The reaction O-SiMe2(NMe2)* + OH → O-SiMe2(NMeCH2)* + H2O (hydrogen abstraction by a radical; following O-H* + SiMe2(NMe2)2 → O-SiMe2(NMe2)* + HNMe2; the grafted Si is bonded to one O of the surface) on α-cristobalite SiO₂(101) surface with a single-silanol density of 4.9 nm⁻² (lateral cell area of 1.63 nm²) was studied in RPBE//r2SCAN+rVV10 (remark: not checked against measurements; no saddle was found), where its overall barrier (largest rise from any state to a later one, desorption included) equals 0.13 eV. Within RPBE//r2SCAN+rVV10, the etch step *HfF2 + *O + HF(g) + HF(g) → *HfF2-F + *O-H + HF(g) (HF splitting its H-F bond over HfF2 and O, with a second HF as the proton's relay) on fluorinated monoclinic HfO2(001), with 7.6 bridging F per nm² (A = 1.06 nm² per surface cell) (remark: not checked against measurements; no saddle was found; the barrier from the intact adsorbed state is unknown; the surface is metastable, as it has a lower form) is found to have an overall barrier (largest rise from any state to a later one, desorption included) of 0.33 eV. Within RPBE//r2SCAN+rVV10, the reaction Si-H* + CoCp2 → Si-Co(C5H5)* + CpH (ligand exchange on a hydrogen-ended surface) on 2×1-reconstructed Si(100) with each dimer atom terminated by one H (lateral cell area of 1.18 nm²) (remark: not checked against measurements; a spin crossing wasn't calculated; its electronic state is in doubt) is found to have an overall barrier (largest rise from any state to a later one, desorption included) of 1.79 eV. The etch step *MoI2 + *I → MoI3(g) (the Mo is an adatom, and takes I from the terrace) on (110) surface of molybdenum carrying 3.6 I per nm² on the terrace (A = 1.12 nm² per surface cell) was studied in r2SCAN+rVV10 (remark: not checked against measurements; a higher saddle may lie on the way; another form of the site takes a further ligand with no barrier; the open-shell product is less sure), where its overall barrier (largest rise from any state to a later one, desorption included) equals 6.79 eV.